* Na2ZnSiSe4 in I-4, (100) surface, 10.0 Å film: HISS electron affinity 3.1 eV
* ordered In<sub>0.4</sub>Al<sub>0.6</sub>P (1 0 0) surface in C2, 17.8-Å-thick slab: HSE06 calculated E<sub>g</sub>^dir 1.897 eV
* Ti<sub>6</sub>CSb<sub>2</sub> in P-62m, B dopant on a C site (BC), site fraction 1/6: PET-MAD-S 1.6 (machine-learned potential) ΔE<sub>sub</sub> -0.6 eV
* davemaoite (CaSiO<sub>3</sub>) in Pm-3m, Ce dopant on a Ca site (CeCa), site fraction 1/8: r²SCAN ΔE<sub>sub</sub> 2.4 eV
* MoAl (1 0 0) surface in P4/nmm, 4.8-Å-thick slab: HSEsol E<sub>vac</sub> − E<sub>F</sub> 4.0 eV
* Sc<sub>5</sub>Zn<sub>4</sub>Al (1 0 1) surface in P4/mmm, 6.5-Å-thick slab: HSE06 (remark: doubtful: it includes the strain energy of another functional's geometry) surface formation energy 1.6 J/m²
* BaNiO2, (100) film, about 14 Å thick: vdW-DF-cx electron affinity 2.8 eV
* Ba<sub>2</sub>IrPtGe in P4/nmm: HSE06 ΔH<sub>f</sub> -0.7 eV atom⁻¹
* Ba<sub>2</sub>HfO<sub>4</sub> (0 0 1) surface in I4/mmm, 20.0-Å-thick slab: PBEsol surface formation energy 0.6 J/m²
* AgCl in P42/mnm, (100) surface, 10.6 Å film: HSE06 electron affinity 4.3 eV; vs observed: AgCl (Fm-3m): electron affinity 3 eV
* Hf<sub>3</sub>Zr<sub>2</sub>TaN<sub>6</sub> in P3m1: optB88-vdW DOS near E<sub>F</sub> (about ±0.4 eV) 0.287 states/eV per atom
* ErZn, (110) thin film, thickness ~7 Å, La replacing the outermost Er atoms: PBEsol DOS near E<sub>F</sub> (about ±0.2 eV) 1.598 states/eV per atom, spin polarisation of the electronic states near the Fermi level -52.79 %, maximum site-projected spin moment 2.492 μ_B